α-cristobalite SiO2(101) with 4.9 single silanols per nm², surface O atom (bonded to Si, and to Hf of the adsorbate; 0.1 Å above the adsorbate-free surface's top heavy atom) beside the adsorbed product of the step O-Hf(MeCp)2(OMe)* + H2O → O-Hf(MeCp)(OH)(OMe)* + MeCpH (earlier: Hf(MeCp)2Me(OMe) binds at O-H and loses Me as CH4), coverage 0.61 per nm²; PBEsol ΔSCF on r2SCAN+rVV10 geometries (remark: its lab check passed, but had no case like this; the product may have lower forms); core-level O 1s binding energy (from the vacuum level of the adsorbate-free surface, calibrated to one measured line): 536.87 eV; core-level O 1s binding-energy shift (relative to the substrate's own line): -1.07 eV